With PET-OMat-S (machine-learned potential), we obtain for Cd4SSe2Te (space group I-4) a bulk modulus K of 44 GPa.

Calculations on GaAsS3Se (space group P1) with GGA-PBEsol yield a bulk modulus K of 20 GPa.

Calculations on Ge3S2Se2Te2 (space group P3m1) with rVV10 yield a bulk modulus K of 37 GPa.

Calculations on NiTiZr (space group P4/nmm) with HSE yield a bulk modulus K of 138 GPa.

Calculations on CoTa3W2 (space group P4/mmm) with GGA-PBEsol yield a bulk modulus K of 254 GPa.

With GGA-PBEsol, we obtain for gallium orthovanadate (GaVO4) (space group F-43m) a bulk modulus K of 95 GPa.

With GGA-PBEsol, we obtain for V4TiC4 (space group I4/m) a bulk modulus K of 246 GPa.

Calculations on IrRhCdIn (space group F-43m) with GGA-PBEsol yield a bulk modulus K of 186 GPa.

Calculations on PtY3Zn2 (space group P-3m1) with PET-OMat-S (machine-learned potential) yield a bulk modulus K of 75 GPa.

With BEEF-vdW, we obtain for Hf3ZrIr4As4 (space group P-43m) a bulk modulus K of 155 GPa.

Calculations on Al4HgSr2Zn3 (space group Amm2) with PET-OMAD-S (machine-learned potential) yield a bulk modulus K of 58 GPa.

Calculations on AlVO4 (space group F-43m) with BLYP+U yield a bulk modulus K of 92 GPa.

With PET-MAD-S 1.6 (machine-learned potential), we obtain for Cd2Mg2SSe3 (space group Amm2) a bulk modulus K of 50 GPa.

Calculations on InPd2Ti (space group Fm-3m) with BEEF-vdW yield a bulk modulus K of 132 GPa.

With PET-MAD-S 1.6 (machine-learned potential), we obtain for BiBr6Fr (space group R-3) a bulk modulus K of 16 GPa.

With PET-OMAD-S (machine-learned potential), we obtain for Al2CuTi (space group P4/mmm) a bulk modulus K of 114 GPa.